First-principles data

crystal; symmetry; system; theory; remark; result
α-cristobalite SiO2(101) with 4.9 single silanols per nm²; -; "etch step (*O)2SnF2 + HF(g) → (*O)SnF3···*OH (HF adding across the Sn-O back bond; once the site has reacted with 1 HF; Sn in place of the reacting Si atom; the site also has a dative bond to *OH), 1.63 nm² cell"; transition-state theory on HSE06-D3(BJ)//r²SCAN+rVV10; r2SCAN+rVV10 missed its lab check on barriers; "log10 of the reaction rate per free site in s⁻¹ from the gas phase at 1 Torr and 250 °C 4.6; log10 of the reaction rate per free site in s⁻¹ from the gas phase at 1 Torr and 600 °C 3.7; log10(k/s⁻¹) for barrier crossing from the adsorbed state at 25 °C 8.7; log10(k/s⁻¹) for barrier crossing from the adsorbed state at 250 °C 10.4; log10(k/s⁻¹) for barrier crossing from the adsorbed state at 600 °C 11.3"
CH3 on C-precovered Mo(110) (12.5 C/nm²); -; periodic surface cell of 1.12 square nanometres; optB88-vdW//rev-vdW-DF2; "the same calculation in rev-vdW-DF2 missed its lab check on clean surfaces; the surface itself rearranges; the layer rearranges into a lower form than its reference; an adsorbed state may be short-lived; may include a further rebuilding of the surface"; "adsorption energy E_ads (negative = bound) -2.80 eV; change in adsorption energy relative to the clean surface (positive = weaker binding) -0.22 eV"
the gas-phase dissociation HfH3Cl → HfH3 + Cl; -; -; CCSD(T)//ωB97X-D3(BJ); not checked against measurements; 0 K bond dissociation energy 5.60 eV
clean tungsten (110) surface; -; "tricarbonyl(trimethylenemethane)ruthenium adsorbed on a full inhibitor layer of aniline (bound by aniline → C6H6N* + ½ H2; 2.0 per nm²), less one molecule per cell,, 10 Pa gas pressure, 1.48 nm² cell"; transition-state theory on optB88-vdW//r²SCAN+rVV10; "not checked against measurements; the adsorbed molecule has taken so much charge that it has all but reacted; with estimated vibrations"; log10 of the equilibrium fractional coverage by the intact molecule at 250 °C, ignoring reactions 0.0
monoclinic (P21/c) HfO2 with Al on 12.5% of the cation sites and compensating vacancies on 3.12% of the O sites; -; clamped to the polar phase's (001) plane at -2% biaxial strain, in its own lowest orientation, one quasi-random Hf28Al4O62 cell; DFT (LDA); not checked against measurements; "mean static k value at fixed strain 16.8; static permittivity normal to the film at fixed strain, with its long axis along the film's normal and its twofold axis in the film's plane 14.3; orientationally averaged ε_∞ 4.85; smallest principal component of the clamped static dielectric tensor 14.1; middle eigenvalue of the static dielectric tensor at fixed strain 17.3; greatest principal value of the static relative permittivity tensor at zero strain change 18.9"
gas-phase dissociative ionization e⁻ + SnCl3(OPh) → SnCl2(OPh)⁺ (rearranged) + Cl + 2 e⁻; -; -; r²SCAN-D4//ωB97X-D3(BJ); not checked against measurements; 0 K thermochemical threshold energy 10.93 eV
Fe single atom + 2 V_S (adjacent, both top layer) in free-standing 1H-WS2 monolayer; -; at the saddle point for penetration through the sheet; r²SCAN+rVV10; -; "vertical displacement from the sheet midplane, upward positive 0.00 Å; Bader charge of Fe 0.28 e; Hirshfeld magnetic moment of Fe 1.70 Bohr magnetons; total spin moment M_tot 2 Bohr magnetons; nearest-neighbor Fe–S distance 2.15 Å; nearest-neighbor Fe–W distance 2.26 Å"
gas-phase silylation Pt(MeCp)(CH3)3 + SiH2Cl2 → Pt(SiHCl2)(MeCp)(CH3)2 + CH4; -; -; PW6B95-D3(BJ)//ωB97X-D3(BJ); "not checked against measurements; DFT didn't confirm the whole path; part of the path wasn't followed, so the barrier may be higher"; enthalpy change at 298 K from the separated reactants to the singlet activated complex of step 2 of 2 105.4 kJ mol⁻¹
aqueous cleavage of the Si-H bond of Si(SiH3)(PH2)(OH)-H (a cluster model of silicon with phosphorus) by F⁻; -; 3 additional explicit H₂O, etchant at 1 mol L⁻¹, associative reaction path; LC-ωPBE-D3(BJ)/SMD//B3LYP-D4; this method missed its lab check; "G_rel of the reactant complex (RC) at 25 °C, with the infinitely separated reactants set to zero 23.0 kJ mol⁻¹; free energy of the Si–F bond-forming transition state TS1 relative to the isolated reactants at 25 °C 51.2 kJ mol⁻¹; ΔG(INT1, adduct) at 25 °C relative to separated reactants 33.4 kJ mol⁻¹; Gibbs free energy change at 25 °C from the separated reactants to the second intermediate, with the bond broken and a new group bonded to the central atom 92.3 kJ mol⁻¹; TS3 Gibbs energy vs. free reactants (2 H transfers, 25 °C) 92.0 kJ mol⁻¹; ΔG of the product complex vs. separated reactants (25 °C) -38.0 kJ mol⁻¹"
amorphous In2O3; -; "H atom (neighbours In at 1.86 Å (which has 5 O), In at 1.93 Å (5 O); nearest O at 2.47 and 2.51 Å) at an O vacancy holding one H (charge 0; as H on metal; the missing O was bonded to 3 In; nearest metals In at 1.6 Å, In at 2.1 Å, In at 2.4 Å, In at 3.1 Å and In at 3.8 Å)"; HSE06 on r²SCAN geometries; "a learned potential made the glass; this form is never the stable one in HSE06"; local s spin magnetization inside the PAW sphere 0.003 electrons
clean ruthenium (0001) surface; -; "reaction Hf(NO3)4 → HfN4O12* (with its ring open) at a full inhibitor layer of butanethiol (bound by BuSH → C4H9S* + ½ H2; 5.7 per nm²), 1.57 nm² periodic slab model"; optB88-vdW//r²SCAN+rVV10; "not checked against measurements; an unconfirmed saddle; the adsorbed precursor is ionized, so this holds only at about one per cell; the inhibitors move aside, over an unknown barrier"; E_TS − E_IS, with the adsorbed state as initial state (IS) 2.72 eV
the reaction Al(C2H5)I2* → AlI2* + C2H5* on Al-terminated Al3Ta(110); -; -; harmonic transition-state theory on RPBE//rev-vdW-DF2; -; "log10 of the forward rate constant in s⁻¹ at 200 °C 5.1; log10 of the forward rate constant in s⁻¹ at 300 °C 6.4; log10 of the forward rate constant in s⁻¹ at 400 °C 7.4; lg(k_rev/s⁻¹) at 300 °C, site-normalised, unit coverages 8.0; log10 γ at 300 °C, γ = reaction probability per gas-surface collision -2.6"
Re on W's site beside O on Se's site in free-standing monolayer 2H-WSe2; -; -; rev-vdW-DF2; "a lower bound, as the guest's own compounds aren't counted; not checked against measurements"; "neutral formation energy E_form (W-rich, hcp Re reference for Re, gas-phase O2 reference for O) -0.85 eV; neutral formation energy E_form (Se-rich, hcp Re reference for Re, gas-phase O2 reference for O) -1.59 eV"
Si; Fd-3m; interstitial Li at the extrinsic stacking fault on (111), charge +1; r²SCAN (VASP); -; "Bader charge of Li at the lowest-energy site in or adjacent to the fault 0.9 e; d_min(Li–Si) at the lowest-energy site in or beside the fault 2.568 Å; QTAIM charge of Li at a site remote from the fault 0.8 e; shortest Li–Si bond length far from the fault 2.438 Å"
amorphous Si3N4 with 4.3 NH2 and 4.3 NH per nm²; -; "bis(ethylcyclopentadienyl)ruthenium adsorbed on a full inhibitor layer of benzotriazole (bound by benzotriazole + NH2* → C6H4N3* + NH3; 3.4 per nm²), less one molecule per cell,, 1.16 nm² cell"; transition-state theory on optB88-vdW//r²SCAN+rVV10; "not checked against measurements; one patch of a glass that a learned potential made; the slab has a lower form; with estimated vibrations"; "activation energy of non-dissociative desorption at 250 °C (Arrhenius) 1.26 eV; decadic logarithm of the molecular desorption rate constant in s⁻¹ at 150 °C 3.2; decadic logarithm of the molecular desorption rate constant in s⁻¹ at 250 °C 6.1; decadic logarithm of the molecular desorption rate constant in s⁻¹ at 350 °C 8.0"
(111)Si/SiO2 structure; -; "O vacancy (charge 0; 3.8 Å into the amorphous SiO2 from the interface; nearest its centre are Si at 1.4 Å, Si at 1.4 Å and O at 2.4 Å) in a stack"; PBEsol on HSE06 geometries; "atoms' shifts narrowly missed their lab check; one small model of the interface"; "initial-state ΔBE(Si 2p) due to the defect (avg. of 2 atoms, 1.4 Å from defect center) 0.03 eV; initial-state ΔBE(O 1s) due to the defect (avg. of 2 atoms, 2.4 Å from defect center) 0.03 eV; initial-state ΔBE(O 1s) due to the defect (avg. of 2 atoms, 2.5 Å from defect center) 0.03 eV; initial-state ΔBE(O 1s) due to the defect (avg. of 2 atoms, 2.6 Å from defect center) 0.01 eV; initial-state shift in the 1s binding energy of one oxygen atom caused by the defect centered 2.8 Å away 0.13 eV; initial-state shift in the 1s binding energy of one oxygen atom caused by the defect centered 3.2 Å away 0.03 eV"
HfSiO4 (hafnium orthosilicate); I41/amd, No. 141; hydrogen interstitial defect complexed with a hydrogen interstitial defect, charge 0, atom: O with 1 Si at 1.63 Å and 2 Hf at 2.14 to 2.24 Å, 2.2 Å from the defect; HSE06 ΔSCF on r²SCAN geometries; such values missed their lab check; O 1s core-level shift relative to the perfect crystal 0.15 eV
β-moly disilicide; P6222, No. 180; nitrogen interstitial defect, atoms exchanged with reservoirs of the pure elements; r²SCAN with HSE06 band edges; "an unsure finite-size correction; a lower state may be missing; not checked against measurements"; "defect formation energy E^f for a mid-gap Fermi level 2.81 eV; energetically most favorable charge state, Fermi level halfway between VBM and CBM -1 e"
gas-phase reaction BiPh3 → BiPh2 + Ph; -; -; a collision-limit estimate on ωB97M(2)//PBE0-D3(BJ); not checked against measurements; "log₁₀ of the upper-bound high-pressure-limit rate coefficient in s⁻¹ at 200 °C -9.3; log₁₀ of the upper-bound high-pressure-limit rate coefficient in s⁻¹ at 300 °C -4.1; log₁₀ of the upper-bound high-pressure-limit rate coefficient in s⁻¹ at 400 °C -0.5"
gaseous [MoMe5]2; -; -; ωB97M(2)//PBE0-D3(BJ); a ground state's spin is unsure; energy of the triplet above the singlet 0.0 kJ mol⁻¹
monolayer In2Se3 with the α-In2Se3-type structure; -; at -4% biaxial strain, uniform polarization reversal at fixed lattice, starting with the fourfold metal below and sixfold above, s is the path length over all atoms; r²SCAN+rVV10; not checked against measurements; "electrostatic potential difference at s = 2.93 Å (top vacuum minus bottom vacuum) -0.05 V; electrostatic potential difference at s = 3.38 Å (top vacuum minus bottom vacuum) 0.33 V; electrostatic potential difference at s = 3.85 Å (top vacuum minus bottom vacuum) 0.79 V; electrostatic potential difference at s = 4.29 Å (top vacuum minus bottom vacuum) 1.09 V; electrostatic potential difference at s = 4.69 Å (top vacuum minus bottom vacuum) 1.28 V; electrostatic potential difference at s = 5.08 Å (top vacuum minus bottom vacuum) 1.38 V"
H_O in low-density a-InGaZnO4 (5.24 g/cm³); -; charge state 0, H bonded to Ga (1.62 Å) and Zn (1.81 Å), closest O 2.68 Å away from H; DFT-r2SCAN; a learned potential made the glass; Bader charge of H -0.43 e
decomposition of surface-bound SiI2(CH3)2 to surface-bound SiI(CH3)2 and iodine adatom on Cu(111); -; -; RPBE//rev-vdW-DF2; "not checked against measurements; an adsorbate has partly split"; reaction energy with each species adsorbed separately -0.89 eV
one Ar atom on free-standing monolayer h-BN with a four-atom hole (one N and its three neighbours) whose 6 rim atoms are replaced by O; -; in its physisorption well; HSE06-D3(BJ) on r²SCAN+rVV10 geometries; -; calculated Γ–Γ electronic gap with 68 membrane atoms per supercell 5.84 eV